Within r2SCAN + Boltzmann transport with a constant relaxation time, Pd2In3 [P-3m1] (r2SCAN structure) (remark: this method missed its lab check on Hall coefficients for a constant mean free path) is found to have a low-field Hall coefficient R_0 for H ∥ a at T = 295 K of 2.46 ×10⁻¹⁰ m³/C, a low-field ordinary Hall coefficient R_H at 295 K for B ∥ c of 3.66 ×10⁻¹⁰ m³/C and a direction-averaged ordinary low-field Hall coefficient R_H at 295 K (negative for electrons) of 2.86 ×10⁻¹⁰ m³/C. Within LAK + Boltzmann transport with a constant mean free path, tetragonal Zn2CaGe2 [I4/mmm, no. 139] (r2SCAN-optimized geometry) (remark: the same calculation in r2SCAN missed its lab check; a component's sign depends on the scattering that is assumed) is found to have a low-field Hall coefficient R_0 for H ∥ a at T = 295 K of 1.53 ×10⁻¹⁰ m³/C, a low-field ordinary Hall coefficient R_H at 295 K for B ∥ c of -0.416 ×10⁻¹⁰ m³/C and a direction-averaged ordinary low-field Hall coefficient R_H at 295 K (negative for electrons) of 0.883 ×10⁻¹⁰ m³/C. orthorhombic In2PtBa [Cmcm, no. 63] (after r2SCAN structural relaxation, unit cell with a < c < b) was studied in r2SCAN + SOC + Boltzmann transport with a constant relaxation time (remark: the same calculation in r2SCAN missed its lab check on Hall coefficients for a constant mean free path; the mean Hall coefficient's sign depends on the scattering that is assumed), where its low-field Hall coefficient R_0 for H ∥ a at T = 295 K equals -2.27 ×10⁻¹⁰ m³/C, its normal Hall coefficient at 295 K (low field along b, negative for n-type conduction) equals 6.18 ×10⁻¹⁰ m³/C, its low-field ordinary Hall coefficient R_H at 295 K for B ∥ c equals 1.75 ×10⁻¹⁰ m³/C and its direction-averaged ordinary low-field Hall coefficient R_H at 295 K (negative for electrons) equals 1.89 ×10⁻¹⁰ m³/C. Within PBEsol + Boltzmann transport with a constant relaxation time, δ′-Al3Li [Pm-3m] (r2SCAN structure) (remark: the same calculation in r2SCAN missed its lab check on Hall coefficients for a constant mean free path; the mean Hall coefficient's sign depends on the scattering that is assumed) is found to have an ordinary R_H (295 K, B → 0) of 0.235 ×10⁻¹⁰ m³/C. La3GaBr3 [Pm-3m] (r2SCAN structure) was studied in PBEsol + Boltzmann transport with a constant relaxation time (remark: the same calculation in r2SCAN missed its lab check on Hall coefficients for a constant mean free path; without dispersion, so weakly bound layers or chains may lie too far apart), where its ordinary R_H (295 K, B → 0) equals -1.37 ×10⁻¹⁰ m³/C. Within r2SCAN + Boltzmann transport with a constant relaxation time, hexagonal SnAgLu [P-62m, no. 189] (r2SCAN-optimized geometry) (remark: this method missed its lab check on Hall coefficients for a constant mean free path; so anisotropic that a polycrystal's value can lie far from the mean) is found to have a low-field Hall coefficient R_0 for H ∥ a at T = 295 K of -20.2 ×10⁻¹⁰ m³/C, a low-field ordinary Hall coefficient R_H at 295 K for B ∥ c of 79.8 ×10⁻¹⁰ m³/C and a direction-averaged ordinary low-field Hall coefficient R_H at 295 K (negative for electrons) of 13.2 ×10⁻¹⁰ m³/C. Within r2SCAN + SOC + Boltzmann transport with a constant relaxation time, tetragonal In3Co [P42/mnm, no. 136] (r2SCAN-optimized geometry) (remark: the same calculation in r2SCAN missed its lab check on Hall coefficients for a constant mean free path; the mean Hall coefficient's sign depends on the scattering that is assumed) is found to have a low-field Hall coefficient R_0 for H ∥ a at T = 295 K of -0.973 ×10⁻¹⁰ m³/C, a low-field ordinary Hall coefficient R_H at 295 K for B ∥ c of -13.5 ×10⁻¹⁰ m³/C and a direction-averaged ordinary low-field Hall coefficient R_H at 295 K (negative for electrons) of -5.15 ×10⁻¹⁰ m³/C. Within LAK + Boltzmann transport with a constant mean free path, orthorhombic In2RhLa [Cmcm, no. 63] (after r2SCAN structural relaxation, unit cell with a < c < b) (remark: the same calculation in r2SCAN missed its lab check) is found to have a low-field Hall coefficient R_0 for H ∥ a at T = 295 K of -2.75 ×10⁻¹⁰ m³/C, a normal Hall coefficient at 295 K (low field along b, negative for n-type conduction) of 4.93 ×10⁻¹⁰ m³/C, a low-field ordinary Hall coefficient R_H at 295 K for B ∥ c of 1.90 ×10⁻¹⁰ m³/C and a direction-averaged ordinary low-field Hall coefficient R_H at 295 K (negative for electrons) of 1.36 ×10⁻¹⁰ m³/C. Within LAK + Boltzmann transport with a constant mean free path, B2 CuSc [Pm-3m, no. 221] (r2SCAN-optimized geometry) (remark: the same calculation in r2SCAN missed its lab check) is found to have an ordinary R_H (295 K, B → 0) of 0.383 ×10⁻¹⁰ m³/C. Within HSE06 + Boltzmann transport with a constant mean free path, orthorhombic Rh3LaSi2 [Imma, no. 74] (geometry optimized at the r²SCAN level, axis convention c < a < b) (remark: the same calculation in r2SCAN missed its lab check; so anisotropic that a polycrystal's value can lie far from the mean) is found to have a low-field Hall coefficient R_0 for H ∥ a at T = 295 K of 8.36 ×10⁻¹⁰ m³/C, a normal Hall coefficient at 295 K (low field along b, negative for n-type conduction) of 29.3 ×10⁻¹⁰ m³/C, a low-field ordinary Hall coefficient R_H at 295 K for B ∥ c of 29.5 ×10⁻¹⁰ m³/C and a direction-averaged ordinary low-field Hall coefficient R_H at 295 K (negative for electrons) of 22.4 ×10⁻¹⁰ m³/C. Within PBEsol + Boltzmann transport with a constant relaxation time, cubic antiperovskite AlLa3N (r2SCAN-optimized geometry) (remark: the same calculation in r2SCAN missed its lab check on Hall coefficients for a constant mean free path; without dispersion, so weakly bound layers or chains may lie too far apart) is found to have an ordinary R_H (295 K, B → 0) of -0.003 ×10⁻¹⁰ m³/C. cubic InHfCu2 [Fm-3m, no. 225] (r2SCAN-optimized geometry) was studied in PBEsol + Boltzmann transport with a constant mean free path (remark: the same calculation in r2SCAN missed its lab check), where its ordinary R_H (295 K, B → 0) equals -2.60 ×10⁻¹⁰ m³/C.